Computed values

perovskite SrZrO3 with 1 Zn for Sr in 8 formula units, stress-free, space group Pm, pseudocubic axes a ≤ b ≤ c
functional: LDA
remark: not checked against measurements; includes local shifts around the defects
average polar shift of Zr in the a direction: 0.026 Å
mean Zr polar displacement along the b axis: 0.000 Å
mean Zr polar displacement along the c axis: 0.063 Å
ionic dipole moment per unit volume from formal charges: 15.6 μC/cm2

BaZrO3 perovskite (2 N_O + 1 O vacancy per 8 f.u.), zero-stress geometry in P1, lowest-energy atomic arrangement found, axes chosen so that a_pc ≤ b_pc ≤ c_pc
functional: LDA
remark: not checked against measurements; functionals disagree on whether it's polar; includes local shifts around the defects
average polar shift of Zr in the a direction: 0.005 Å
mean Zr polar displacement along the b axis: 0.011 Å
mean Zr polar displacement along the c axis: 0.008 Å

BaZrO3 (perovskite, 8 f.u.) with Ba-for-Zr substitution (×1) and O vacancy (×1), zero-stress geometry in P1, lowest-energy atomic arrangement found, axes chosen so that a_pc ≤ b_pc ≤ c_pc
functional: LDA
remark: not checked against measurements; includes local shifts around the defects
average polar shift of Zr in the a direction: 0.108 Å
mean Zr polar displacement along the b axis: 0.034 Å
mean Zr polar displacement along the c axis: 0.014 Å

SrZrO3 (perovskite, 8 f.u.) with Nb-for-Zr substitution (×2) and Sr vacancy (×1), zero-stress geometry in P1, lowest-energy atomic arrangement found, axes chosen so that a_pc ≤ b_pc ≤ c_pc
functional: r²SCAN+rVV10
remark: not checked against measurements; includes local shifts around the defects
average polar shift of Zr in the a direction: 0.005 Å
mean Zr polar displacement along the b axis: 0.009 Å
mean Zr polar displacement along the c axis: 0.027 Å